We ran HISS on the Sn–vacancy complex (SnSi–VO) in alpha-quartz SiO2 in P3221, No. 154 (overall spin moment 1 μB when the defect charge is -1, 0 μB when it is -2) (remark: the same atoms are lower as another defect; such values missed their lab check) and found that its lattice relaxation energy in charge state -1, starting from the relaxed structure of charge state -2 is 1.36 eV, its Huang–Rhys S of the final charge state -1 after a vertical transition at the geometry of charge state -2 is 50, its effective phonon energy ħΩ in charge state -1, along the -1/-2 configuration coordinate is 22 meV, its lattice relaxation energy in charge state -2, starting from the relaxed structure of charge state -1 is 1.43 eV, its Huang–Rhys S of the final charge state -2 after a vertical transition at the geometry of charge state -1 is 48 and its effective phonon energy ħΩ in charge state -2, along the -1/-2 configuration coordinate is 24 meV.
We ran HISS on Co in an interstitial position (Co_i) in GaN (overall spin moment 3 μB when the defect charge is +2, 2 μB when it is +1) (remark: such values missed their lab check) and found that its lattice relaxation energy in charge state +2, starting from the relaxed structure of charge state +1 is 0.66 eV, its Huang–Rhys S of the final charge state +2 after a vertical transition at the geometry of charge state +1 is 13, its effective phonon energy ħΩ in charge state +2, along the +2/+1 configuration coordinate is 46 meV, its lattice relaxation energy in charge state +1, starting from the relaxed structure of charge state +2 is 0.67 eV, its Huang–Rhys S of the final charge state +1 after a vertical transition at the geometry of charge state +2 is 13 and its effective phonon energy ħΩ in charge state +1, along the +2/+1 configuration coordinate is 46 meV.
We ran HSE06 on a missing In atom (VIn) in CuAu-type In0.5Ga0.5As (overall spin moment 2 μB when the defect charge is -1, 1 μB when it is -2) (remark: such values missed their lab check) and found that its lattice relaxation energy in charge state -1, starting from the relaxed structure of charge state -2 is 0.14 eV, its Huang–Rhys S of the final charge state -1 after a vertical transition at the geometry of charge state -2 is 13, its effective phonon energy ħΩ in charge state -1, along the -1/-2 configuration coordinate is 10 meV, its lattice relaxation energy in charge state -2, starting from the relaxed structure of charge state -1 is 0.17 eV, its Huang–Rhys S of the final charge state -2 after a vertical transition at the geometry of charge state -1 is 15 and its effective phonon energy ħΩ in charge state -2, along the -1/-2 configuration coordinate is 11 meV.
When the Nb–vacancy complex (NbHf–VO) in monoclinic HfO2 (O site, CN = 4 (Hf), d_avg = 2.20 Å, M = 1 μB (q = -2), 2 μB (q = -3), metastable at q = -3) is calculated with r2SCAN (remark: one charge would lose its carrier to a band; from an extrapolated curve; such values missed their lab check), the lattice relaxation energy in charge state -3, starting from the relaxed structure of charge state -2 is 0.62 eV and the Huang–Rhys S of the final charge state -3 after a vertical transition at the geometry of charge state -2 is 17.
We ran r2SCAN on C in an interstitial position (C_i) in Ge (overall spin moment 1 μB when the defect charge is +1, 0 μB when it is 0) (remark: the spin is unsure; such values missed their lab check) and found that its lattice relaxation energy in charge state +1, starting from the relaxed structure of charge state 0 is 0.24 eV, its Huang–Rhys S of the final charge state +1 after a vertical transition at the geometry of charge state 0 is 12, its effective phonon energy ħΩ in charge state +1, along the +1/0 configuration coordinate is 20 meV, its lattice relaxation energy in charge state 0, starting from the relaxed structure of charge state +1 is 0.11 eV, its Huang–Rhys S of the final charge state 0 after a vertical transition at the geometry of charge state +1 is 7.9 and its effective phonon energy ħΩ in charge state 0, along the +1/0 configuration coordinate is 14 meV.
We ran r2SCAN on Mg in an interstitial position (Mg_i) in Si (overall spin moment 0 μB when the defect charge is +2, 1 μB when it is +1) (remark: depends on the cell's size; such values missed their lab check) and found that its lattice relaxation energy in charge state +2, starting from the relaxed structure of charge state +1 is 0.00 eV, its Huang–Rhys S of the final charge state +2 after a vertical transition at the geometry of charge state +1 is 0.14, its effective phonon energy ħΩ in charge state +2, along the +2/+1 configuration coordinate is 32 meV, its lattice relaxation energy in charge state +1, starting from the relaxed structure of charge state +2 is 0.00 eV, its Huang–Rhys S of the final charge state +1 after a vertical transition at the geometry of charge state +2 is 0.13 and its effective phonon energy ħΩ in charge state +1, along the +2/+1 configuration coordinate is 31 meV.
When Co in an interstitial position (Co_i) in alpha-Al2O3 (spin-polarized, total moment 0 μB at charge state +3 and 1 μB at charge state +2, not the lowest-energy structure but a metastable one at charge state +2) is calculated with HISS (remark: such values missed their lab check), the lattice relaxation energy in charge state +3, starting from the relaxed structure of charge state +2 is 1.61 eV, the Huang–Rhys S of the final charge state +3 after a vertical transition at the geometry of charge state +2 is 20, the effective phonon energy ħΩ in charge state +3, along the +3/+2 configuration coordinate is 76 meV, the lattice relaxation energy in charge state +2, starting from the relaxed structure of charge state +3 is 1.71 eV, the Huang–Rhys S of the final charge state +2 after a vertical transition at the geometry of charge state +3 is 21 and the effective phonon energy ħΩ in charge state +2, along the +3/+2 configuration coordinate is 75 meV.
We ran HISS on substitutional As on the Si site (AsSi) in beta-Si3N4 (overall spin moment 1 μB when the defect charge is -2, 0 μB when it is -3) (remark: it has rearranged away from the named sites; one charge is never the lowest (negative U); such values missed their lab check) and found that its lattice relaxation energy in charge state -2, starting from the relaxed structure of charge state -3 is 1.26 eV, its Huang–Rhys S of the final charge state -2 after a vertical transition at the geometry of charge state -3 is 31, its effective phonon energy ħΩ in charge state -2, along the -2/-3 configuration coordinate is 36 meV, its lattice relaxation energy in charge state -3, starting from the relaxed structure of charge state -2 is 1.17 eV, its Huang–Rhys S of the final charge state -3 after a vertical transition at the geometry of charge state -2 is 29 and its effective phonon energy ħΩ in charge state -3, along the -2/-3 configuration coordinate is 35 meV.